{"compound": "Si(111) covered by 1 ML H (one per top Si atom)", "system": "etch step (*Si)SiCl3 + HCl(g) → *SiH + SiCl4(g) (HCl breaking the last Si-Si back bond; once the site has reacted with 2 HCl), 1.15 nm² cell", "method": "RPBE//r²SCAN+rVV10", "remark": "r2SCAN+rVV10 missed its lab check on barriers; a higher saddle may lie on the way; other bonds change too", "intrinsic barrier from the adsorbed state [eV]": 2.04, "energy of the transition state relative to the isolated reactants [eV]": 2.08, "activation energy of the reverse reaction, measured from the adsorbed products [eV]": 3.11, "overall activation barrier including product desorption (maximum energy increase from any state to a subsequent one) [eV]": 2.08}
{"compound": "iron monoaluminide (FeAl)", "space_group": "Pm-3m, No. 221", "system": "slip by 1/2[1-11] on (110)", "method": "PBEsol on r²SCAN geometries", "remark": "not checked against measurements", "unstable SFE with out-of-plane relaxation only [mJ/m²]": 854, "γ-surface energy at the full slip vector, atoms relaxed only perpendicular to the slip plane [mJ/m²]": 254}